Calculated properties

low-density a-InGaZnO4 (ρ = 5.53 g/cm³), In atom (bonded to 5 O and 1 H; to 6 O without the defect; 1.95 Å from the defect) at an O vacancy holding one H (charge -1; as H on metal; the missing O was bonded to 2 In and 1 Zn; nearest metals In at 2.0 Å, In at 2.1 Å, Zn at 2.7 Å, Zn at 3.5 Å and In at 3.6 Å); HSE06 on r2SCAN geometries (remark: such values missed their lab check, which had only other elements; a learned potential made the glass; it may ionize in a larger cell; metals trap two of the electrons, and in HSE06 such forms are almost never as stable as charge +1); quadrupole coupling C_Q of ¹¹⁵In: 261 MHz